orthorhombic Li2PbPH (Cmcm, orthorhombic) by r2SCAN-L → average DOS within approximately ±0.4 eV of the Fermi level 0.104 states/eV per atom
tetragonal AgCuAuI4 (I-4, tetragonal) by GFN1-xTB (tight binding) → average DOS within approximately ±0.4 eV of the Fermi level 1.184 states/eV per atom
orthorhombic TiCoB3 (Cmcm, orthorhombic) by DFT-r2SCAN → average DOS within approximately ±0.4 eV of the Fermi level 0.246 states/eV per atom
hexagonal Hf3Zr3FeSe2 (P-62m, hexagonal), (1+1) SL by r2SCAN+rVV10 → average DOS within approximately ±0.4 eV of the Fermi level 0.705 states/eV per atom
monoclinic SnSi2Ge2C (Pm, monoclinic), (1+1) SL by DFT-HSE06 → average DOS within approximately ±0.4 eV of the Fermi level 0.072 states/eV per atom
orthorhombic SrPd2Al (Pmmn, orthorhombic) by BEEF-vdW → average DOS within approximately ±0.4 eV of the Fermi level 0.376 states/eV per atom
YNi2In (Pmma) by MS-PBEl → average DOS within approximately ±0.4 eV of the Fermi level 0.666 states/eV per atom
monoclinic ordered Zr2Se0.5S0.5 (C2/m, monoclinic) by r2SCAN+SOC → average DOS within approximately ±0.4 eV of the Fermi level 0.544 states/eV per atom
cubic Cu3In (Pm-3m, cubic) by DFT-HSE06 → average DOS within approximately ±0.4 eV of the Fermi level 0.224 states/eV per atom
trigonal Pd2CuNiIn4Bi2 (P3m1, trigonal), (2+2) SL by DFT-r2SCAN → average DOS within approximately ±0.4 eV of the Fermi level 0.434 states/eV per atom
hexagonal Cr3Sn (P6_3/mmc, hexagonal) by optB86b-vdW → average DOS within approximately ±0.4 eV of the Fermi level 1.169 states/eV per atom
trigonal ordered ZrS1.25Se0.5Te0.25 (P3m1, trigonal) by HSE06+D3(BJ) → average DOS within approximately ±0.4 eV of the Fermi level 0.183 states/eV per atom